DFT results

antipolar Pbca phase of HfO2 with Y and P substituted on 6.25% and 6.25% of the cation sites, respectively, stress-free, one quasi-random Hf28Y2P2O64 cell by r2SCAN+rVV10 (remark: not checked against measurements) -> total energy difference with respect to the polar Pca2_1 polymorph 9.5 meV per formula unit
HfO2 in the tetragonal P42/nmc structure with 3.12% N and 3.12% F on the anion sublattice, stress-free, Hf32O60N2F2 cell by DFT (r2SCAN) (remark: the same calculation in r2SCAN+rVV10 missed its lab check; the tetragonal cell is distorted, and is tetragonal only on average) -> total energy difference with respect to the polar Pca2_1 polymorph 65.5 meV per formula unit